Calculated properties

Crystal & Theory & Remark & Activation energy from the adsorbed reactant [eV] \\
\hline
scission of a ring bond in cyclo[CCCHCHCHCH]*, yielding CCHCHCHCHC*, on Ru(10-11) & rev-vdW-DF2 & this method missed its lab check & 1.28 \\
SiF$_3$(ads) → SiF$_2$(ads) + F(ads) on the Mo(321) surface & r2SCAN+rVV10//rev-vdW-DF2 & the same calculation in rev-vdW-DF2 missed its lab check & 0.27 \\